First-principles data

Calculations on the (110) surface of MgVO3 (Cmcm) (9.3 Å film) with PBEsol+SOC yield an IP of 3.9 eV.
With HISS, we obtain for a two-dimensional structure of BiFSe2Sr (P4/nmm) (1-layer-thick film) an IP of 5.6 eV.